Calculated properties

Re3H (space group P-31m) was studied in DFT (r2SCAN), where its bulk elastic modulus equals 374 GPa.
NbNi2Zn (space group Fm-3m) was studied in DFT (r2SCAN), where its bulk elastic modulus equals 196 GPa.